Calculated properties

Q: What does optB88-vdW give for orthorhombic tin titanium tantalum oxide (Sn2TiTaO6) (Pmm2, orthorhombic) (-1% (001) biaxial strain)?
A: The calculated Eg is 0.0 eV.

Q: What does WC give for orthorhombic hafnium titanium nitride (HfTi3N2) (Pmn21, orthorhombic)?
A: The calculated Eg is 0.0 eV.

Q: What does GFN1-xTB (tight binding) give for BN (F-43m) (+3% biaxial strain in the (111) plane, other dimensions held)?
A: The calculated Eg is 8.8 eV.
In the lab, unstrained BN (cubic, F-43m) shows a band gap of 6.4 eV.

Q: What does r2SCAN+rVV10 give for Ca2CdSnF8 (P4mm)?
A: The calculated Eg is 2.8 eV.

Q: What does DFT-r2SCAN give for hexagonal hafnium aluminum nitride (Hf4AlN3) (P63/mmc, hexagonal)?
A: The calculated Eg is 0.0 eV.

Task: estimate the HSE06@PBE result for CuAu-ordered AlInAs2 (+2.4% biaxial (001) strain at constant perpendicular cell length).
Answer: calculated Eg 1.1 eV

Task: estimate the DFT-r2SCAN result for cubic TiO2 (Fm-3m, cubic).
Answer: calculated Eg 1.5 eV
In the lab, TiO2 (phase not stated) shows a band gap of 3.2 eV (pure).

Task: estimate the DFT-PBE result for monoclinic Pb4SSeTe2 (P2/m, monoclinic).
Answer: calculated Eg 0.6 eV